First-principles data

1. monoclinic zirconium dioxide, C_O-Mg_Zr, charge -1, spin 1/2, on the O site with 3 Zr at a mean 2.09 Å, about C1 symmetry, nucleus: O with 3 Zr at 2.04 to 2.13 Å, 2.81 Å from the atom with the most spin: r2SCAN on HSE06 geometries (remark: this charge is never the stable one; the sign means little, as η is near 1) quadrupole coupling eQVzz/h of ¹⁷O 0.74 MHz
2. alpha-quartz silica (P3221), B_Si-Li_i, charge -1, spin 1/2, about C1 symmetry, nucleus: O with 2 Si at 1.60 to 1.70 Å, 1.7 Å from the atom with the most spin: r2SCAN on HSE06 geometries (remark: this charge is never the stable one) quadrupole coupling eQVzz/h of ¹⁷O -4.21 MHz, net spin on the atom (in its Voronoi cell) 0.144 electrons
3. IGZO (P2/m), Li_Zn-Mg_Zn, Ga and Zn ordered in rows, charge +1, spin 1, about Cs symmetry, nucleus: O with 1 Li at 1.92 Å and 3 In at 2.14 to 2.15 Å, 2.84 Å from the atom with the most spin: r2SCAN on HSE06 geometries quadrupole coupling eQVzz/h of ¹⁷O 2.22 MHz, net spin on the atom (in its Voronoi cell) 0.105 electrons
4. beta-gallium(III) oxide, Li_Ga-V_O, charge -1, spin 1/2, on the O site with 3 Ga at a mean 1.91 Å and the Ga site with 6 O at a mean 2.00 Å, about C1 symmetry, nucleus: O with 3 Ga at 1.84 to 1.94 Å, 1.86 Å from the atom with the most spin: r2SCAN on HSE06 geometries (remark: this charge is never the stable one) quadrupole coupling eQVzz/h of ¹⁷O 6.52 MHz, net spin on the atom (in its Voronoi cell) 0.073 electrons
5. monoclinic hafnia, Ti_Hf-Li_i, charge 0, spin 1/2, about C1 symmetry, nucleus: O with 1 Li at 2.07 Å, 3 Hf at 2.17 to 2.25 Å and 1 Ti at 2.24 Å, 2.24 Å from the atom with the most spin: r2SCAN on HSE06 geometries quadrupole coupling eQVzz/h of ¹⁷O 0.80 MHz, net spin on the atom (in its Voronoi cell) 0.013 electrons
6. cubic yttria, F_O-Zr_Y, charge -1, spin 1/2, on the Y site with 6 O at a mean 2.28 Å, about C1 symmetry, nucleus: O with 4 Y at 2.23 to 2.28 Å, 4.06 Å from the atom with the most spin: r2SCAN on HSE06 geometries quadrupole coupling eQVzz/h of ¹⁷O -0.88 MHz, net spin on the atom (in its Voronoi cell) 0.060 electrons
7. bixbyite indium(III) oxide, C_O-Sn_In, charge 0, spin 1/2, on the In site with 6 O at a mean 2.18 Å, about C1 symmetry, nucleus: O with 4 In at 2.12 to 2.32 Å, 2.98 Å from the atom with the most spin: r2SCAN on HSE06 geometries quadrupole coupling eQVzz/h of ¹⁷O 3.08 MHz, net spin on the atom (in its Voronoi cell) 0.047 electrons
8. α-Al2O3 (R-3c), interstitial Au, charge 0, spin 1/2, about C1 symmetry, nucleus: O with 3 Al at 1.82 to 1.99 Å and 1 Au at 2.13 Å, 2.13 Å from the atom with the most spin: r2SCAN on HSE06 geometries (remark: this charge is never the stable one) quadrupole coupling eQVzz/h of ¹⁷O 2.64 MHz, net spin on the atom (in its Voronoi cell) 0.132 electrons
9. rutile SnO2 (P42/mnm), Os on Sn's site, charge +3, spin 1/2, about D2h symmetry, nucleus: O with 1 Os at 1.85 Å and 2 Sn at 2.26 to 2.27 Å, 1.85 Å from the atom with the most spin, mean of 2 alike: r2SCAN on HSE06 geometries quadrupole coupling eQVzz/h of ¹⁷O -2.32 MHz, net spin on the atom (in its Voronoi cell) -0.016 electrons
10. anatase TiO2 (I41/amd), Mg on Ti's site next to interstitial H, charge 0, spin 1/2, about Cs symmetry, nucleus: O with 3 Ti at 1.93 to 1.99 Å, 2.71 Å from the atom with the most spin, mean of 2 alike: r2SCAN on HSE06 geometries (remark: this charge is never the stable one) quadrupole coupling eQVzz/h of ¹⁷O -1.02 MHz, net spin on the atom (in its Voronoi cell) 0.046 electrons
11. zircon (ZrSiO4), H_i, charge 0, spin 1/2, about C1 symmetry, nucleus: O with 1 Si at 1.61 Å and 2 Zr at 2.19 Å, 2.19 Å from the atom with the most spin: DD-PBE0 on HSE06 geometries (remark: this charge is never the stable one; the sign means little, as η is near 1) quadrupole coupling eQVzz/h of ¹⁷O -2.73 MHz
12. α-quartz germania, Y_Ge-V_O, charge 0, spin 1/2, about C1 symmetry, nucleus: O with 2 Ge at 1.72 to 1.76 Å, 5.28 Å from the atom with the most spin: r2SCAN on HSE06 geometries (remark: this charge is never the stable one) quadrupole coupling eQVzz/h of ¹⁷O -7.56 MHz, net spin on the atom (in its Voronoi cell) 0.006 electrons
13. ordered Hf0.5Zr0.5O2 (Pc), Al_Zr-Ti_Hf, polar orthorhombic phase, Hf and Zr in alternate (001) planes, charge -2, spin 1/2, about C1 symmetry, nucleus: O with 1 Ti at 2.02 Å and 2 Zr at 2.03 to 2.15 Å, 2.02 Å from the atom with the most spin: r2SCAN on HSE06 geometries quadrupole coupling eQVzz/h of ¹⁷O 1.50 MHz, net spin on the atom (in its Voronoi cell) 0.001 electrons
14. wurtzite ZnO (P63mc), Ni on Zn's site, charge 0, spin 1, about Cs symmetry, nucleus: O with 1 Ni at 1.97 Å and 3 Zn at 1.97 to 1.98 Å, 1.97 Å from the atom with the most spin, mean of 2 alike: r2SCAN on HSE06 geometries quadrupole coupling eQVzz/h of ¹⁷O -0.51 MHz, net spin on the atom (in its Voronoi cell) 0.066 electrons
15. hafnon (hafnium silicate), Cu_Hf, charge 0, spin 3/2, about Cs symmetry, nucleus: O with 1 Si at 1.63 Å, 1 Cu at 1.99 Å and 1 Hf at 2.14 Å, 1.99 Å from the atom with the most spin, mean of 2 alike: r2SCAN on HSE06 geometries (remark: a lower, rearranged state exists; the ground state is unsure) quadrupole coupling eQVzz/h of ¹⁷O 5.07 MHz, net spin on the atom (in its Voronoi cell) 0.224 electrons